Calculated properties

With r2SCAN+rVV10, we obtain for ZnSnAs₂ (P4̄m2) a bulk modulus of 66 GPa. Calculations on Ga₄GeAs₃ (P4̄3m) with DFT (r2SCAN) yield a volumetric mass density of 5.22 g/cm3, an energy relative to the most stable decomposition products of 67 meV per atom, a cohesion energy of 3.25 eV atom⁻¹ and a total DOS at the Fermi energy of 0.40 per eV per atom. With DD-r2SCANH with spin-orbit coupling, we obtain for Mg₅Zn₂O₇ (R3̄m) a theoretical VBM–CBM gap of 6.75 eV. Calculations on the (001) surface of B₂AsP (P4̄m2) with DFT (r2SCAN) (remark: may be polar) yield a surface energy γ of 1.88 J/m2. With r2SCAN+rVV10, we obtain for the (101) surface of Ac₂IrN₃ (Immm) a work function of 1.97 eV. Calculations on the (001) surface of Ta₂TcB₂ (Pmmn) with RPBE yield an E_ad of N using RPBE of -1.10 eV. Calculations on Pt₂AuAl (P4/mbm) with DFT (r2SCAN) yield an E_form of -0.58 eV atom⁻¹. Calculations on the (0001) surface of Ni₅Zn₃GaAs (R3m) with DFT (r2SCAN) (remark: on the second side of (0001), next to Ni) yield a r²SCAN barrier height ΔE‡ for dissociating adsorbed H₂ of 0.31 eV and a transition-state (TS) energy for H₂ splitting at the r2SCAN level of -0.20 eV. Calculations on Fe₃RuOs₄ (Amm2) with DFT (r2SCAN) yield a bulk modulus of 286 GPa. With hybrid DFT (HSE06), we obtain for ScInAl₂O₆ (P3̄m1) a theoretical VBM–CBM gap of 4.69 eV. Calculations on K8HO3 (R-3m) with r2SCAN+rVV10 yield an E_form of -0.90 eV atom⁻¹. Calculations on MgRe₂Al (P4mm) with DFT-PBEsol yield a magnetic moment of 0.00 μ_B/atom. Calculations on BeB2ON2 (Cmc21) with a fit to the RPA's screening (on r2SCAN's bands) yield a screening parameter μ of 1.60 Å⁻¹. With r2SCAN+rVV10, we obtain for the (021) surface of Ca₂SbN₃ (C2/m) a surface energy γ of 1.25 J/m2. With DFT-PBEsol, we obtain for Nb14BeAl6C7 (P63/m) a magnetic moment of 0.00 μ_B/atom. With HSE06+D3, we obtain for CsGaSi₂As₄ (I4̄m2) an E_form of -0.23 eV atom⁻¹. With DFT (r2SCAN), we obtain for Ti₅SiSb₃ (P6₃/mcm) an E_form of -0.65 eV atom⁻¹. With hybrid DFT (HSE06), we obtain for SrCdB₈O₁₄ (Pm) a theoretical VBM–CBM gap of 5.19 eV. Calculations on Li₄Pr₂BeSiO₈ (P4̄2m) with DFT (r2SCAN) (remark: 4f moments left out) yield a magnetic moment of 0.00 μ_B/atom. With DFT (r2SCAN), we obtain for the (011̄2) surface of Ni₂In₂Ga (P3̄m1) (nonmagnetic calculation) a work function of 4.66 eV. With DFT (r2SCAN), we obtain for TaAsO4 (Pna21) a magnetic moment of 0.00 μ_B/atom. With DFT (r2SCAN), we obtain for OsBeSi (Ama2) a bulk modulus of 257 GPa. Calculations on CdI₂ (P4₂/nmc) with r2SCAN+D4 yield a theoretical VBM–CBM gap of 2.64 eV. Experiment gives CdI2 (phase not stated) a band gap of 3.5 eV. With DFT (r2SCAN), we obtain for Ca₂HfTiO₆ (R3) an atomic volume of 12.1 Å³ per atom.